Simulation summary

Crystal, Space group, Functional, Remark, Result
Ge3Te4, "R-3m, No. 166", Boltzmann equation in r2SCAN+rVV10, "without scattering by electrons; metallic, and in good metals electrons carry most of the heat; the lattice part leaves out scattering by electrons, so may be too high", "electronic thermal conductivity at 300 K from the Wiedemann–Franz law (r2SCAN) 10.00 W/mK; max/min LTC anisotropy at 300 K (DFT-r2SCAN + BTE) 4.32; lowest directional κL at 300 K (r2SCAN, phonon BTE) 0.56 W/mK; average lattice thermal conductivity at 300 K from the Boltzmann transport equation with r2SCAN 1.80 W/mK"
HfTe4, "P4/mcc, No. 124", r²SCAN, "without scattering by electrons; metallic, and in good metals electrons carry most of the heat; the lattice part leaves out scattering by electrons, so may be too high", "electronic thermal conductivity LσT at 300 K (Wiedemann–Franz) 9.30 W/mK; κL along a at 300 K (BTE, r2SCAN) 2.46 W/mK; lattice thermal conductivity along the b axis at 300 K (BTE, r2SCAN) 2.46 W/mK; κL,c(300 K) from DFT (r2SCAN) + phonon BTE 4.00 W/mK; Tr(κL)/3 of the isotopically pure material at 300 K (BTE, r2SCAN functional) 3.00 W/mK; maximum directional lattice thermal conductivity at 300 K from the Boltzmann transport equation with r2SCAN 4.00 W/mK"
AsCuGeTe, "R3m, No. 160", Boltzmann equation in r2SCAN, "without scattering by electrons; metallic, and in good metals electrons carry most of the heat; the lattice part leaves out scattering by electrons, so may be too high", "electronic thermal conductivity at 300 K from the Wiedemann–Franz law (r2SCAN) 15.00 W/mK; max/min LTC anisotropy at 300 K (DFT-r2SCAN + BTE) 1.06; lowest directional κL at 300 K (r2SCAN, phonon BTE) 12.32 W/mK; lattice thermal conductivity (κxx + κyy + κzz)/3 at 300 K in r2SCAN 12.8 W/mK"
InN2Y3, "P63/mmc, No. 194", Boltzmann equation in the hybrid HSE06, "without scattering by electrons; metallic, and in good metals electrons carry most of the heat; the lattice part leaves out scattering by electrons, so may be too high", "κe at 300 K (Wiedemann–Franz, PBEsol) 27.00 W/mK; κL,max/κL,min at 300 K (HSE06, BTE) 1.96; lowest directional lattice thermal conductivity at 300 K from the Boltzmann transport equation with HSE06 3.89 W/mK; Tr(κph)/3 at 300 K at the HSE06 level 6.39 W/mK"
GeN2Sc3, "P63/mmc, No. 194", r²SCAN, "without scattering by electrons; metallic, and in good metals electrons carry most of the heat; the lattice part leaves out scattering by electrons, so may be too high", "electronic thermal conductivity LσT at 300 K (Wiedemann–Franz) 22.00 W/mK; κL along a at 300 K (BTE, r2SCAN) 8.86 W/mK; lattice thermal conductivity along the b axis at 300 K (BTE, r2SCAN) 8.86 W/mK; κL,c(300 K) from DFT (r2SCAN) + phonon BTE 5.98 W/mK; Tr(κL)/3 of the isotopically pure material at 300 K (BTE, r2SCAN functional) 8.08 W/mK; maximum directional lattice thermal conductivity at 300 K from the Boltzmann transport equation with r2SCAN 8.86 W/mK"